Calculated properties

Task: estimate the GGA-PBEsol result for LiAlSiGeO6 in P2.
Answer: hole mass (harmonic mean over directions) 2.447 m_e and highest zone-centre vibration of the computed cell 1089 cm⁻¹

Task: estimate the r2SCAN+D3(BJ)-ATM result for zincblende magnesium selenide.
Answer: hole mass (harmonic mean over directions) 0.570 m_e

Task: estimate the LDA result for CoTeI in P2_1/m (remark: doubtful: the gap is so narrow that the bands may be inverted).
Answer: hole mass (harmonic mean over directions) 1.193 m_e

Task: estimate the GGA-PBEsol result for LiTa3O8 in P21/c (remark: doubtful).
Answer: hole mass (harmonic mean over directions) 2.149 m_e